formula  symmetry  case  theory  remark  result
SrAgAuGe2 (strontium silver gold germanide)  I-4m2  -  PET-OMat-S (machine-learned potential)  -  formation energy per atom -0.43 eV atom⁻¹
ordered Ge0.25Si0.75  R3m  -1.6% biaxial strain in the (0001) plane  PBEsol on HSE06 bands+SOC  -  directionally averaged electron mobility at room temperature 678.1 cm²/Vs; 300 K electron mobility averaged within the strain plane 565.6 cm²/Vs; mobility of electrons along the normal to the strained plane at room temperature 903.3 cm²/Vs
AlBP2  R3m  +2% uniaxial strain along [0001], other dimensions held  DFT-PBEsol  without LO-TO splitting  maximum zone-center phonon frequency (no LO-TO splitting) 681 1/cm
CaCu2Au3 intermetallic  P6/mmm  -  GAM  -  formation energy per atom -0.11 eV atom⁻¹